Computed values

Compound; System; Functional; Remark; Segregation energy from its most stable site in bulk Mo (negative if bound) (most stable site) [eV]
Al at the Σ5 (310)[001] symmetric tilt grain boundary in bcc Mo; solute coverage of 1.27 nm⁻²; RPBE; the same calculation in r2SCAN missed its lab check; -0.12